Computed values

Calculations on monoclinic Sr2BaPbS4 (P2/m) with PET-OMAD-S (machine-learned potential) yield a minimum optical phonon frequency ω_min at the Γ point (imaginary modes negative) of 37.15 cm^-1.
Calculations on rhombohedral Ta3Nb3Ir2 (R32) with PBEsol yield a minimum optical phonon frequency ω_min at the Γ point (imaginary modes negative) of 103.0 cm^-1, an ab-plane electron-phonon resistivity at 300 K of 33.22 μΩ-cm, a phonon-limited resistivity along the c axis at 300 K of 33.26 μΩ-cm, a total EPC strength λ of 0.466 and an electronic mean free path at T = 300 K of 5.260 nm.
With r2SCAN+D4, we obtain for hexagonal RbLaO2 (P63/mmc) (fixed KLaO2 cell) a minimum optical phonon frequency ω_min at the Γ point (imaginary modes negative) of 45.98 cm^-1, an average ε_∞ of 3.634, a polarization-averaged long-wavelength refractive index of 1.906 and a double refraction (n_e − n_o) of -0.150.
Calculations on triclinic As2OSeS (P1) with HSE06+D3(BJ) yield a minimum optical phonon frequency ω_min at the Γ point (imaginary modes negative) of 50.08 cm^-1.
Calculations on orthorhombic MgTiO3 (Cmcm) with MACE-MPA-0 (machine-learned potential) yield a minimum optical phonon frequency ω_min at the Γ point (imaginary modes negative) of -104.3 cm^-1.
With optB88-vdW, we obtain for cubic HfNi3 (Pm-3m) (fixed HfIr3 cell) a minimum optical phonon frequency ω_min at the Γ point (imaginary modes negative) of 88.16 cm^-1.
With PBEsol, we obtain for cubic VRu2Ga (Fm-3m) a minimum optical phonon frequency ω_min at the Γ point (imaginary modes negative) of 180.0 cm^-1.
With PET-OMAD-S (machine-learned potential), we obtain for rhombohedral CdHg2Cu2Te5 (R3m) a minimum optical phonon frequency ω_min at the Γ point (imaginary modes negative) of 14.13 cm^-1.
Calculations on tetragonal Hf3TiRh2 (P4mm) (biaxial ε_∥ = -1.5%, (001) plane) with PBEsol yield a minimum optical phonon frequency ω_min at the Γ point (imaginary modes negative) of 68.29 cm^-1.
Calculations on cubic SiSe2 (Pa-3) with MACE-MPA-0 (machine-learned potential) yield a minimum optical phonon frequency ω_min at the Γ point (imaginary modes negative) of 51.37 cm^-1.
Calculations on Ba2TiGeO6 (Fm-3m) with LDA yield a minimum optical phonon frequency ω_min at the Γ point (imaginary modes negative) of 143.4 cm^-1.
With PBEsol+D3(BJ), we obtain for orthorhombic SiS2 (Ibam) (uniaxially strained by +1.5% along [100]) (remark: doubtful: it relaxed to a cell whose proportions differ from the given one's by over 8%) a minimum optical phonon frequency ω_min at the Γ point (imaginary modes negative) of 88.39 cm^-1.